DFT results

cubic Kr (space group Im3̄m, No. 229)
functional: LDA
remark: doubtful: it includes the strain energy of another functional's geometry
energy relative to the fcc structure: 5.13 meV/atom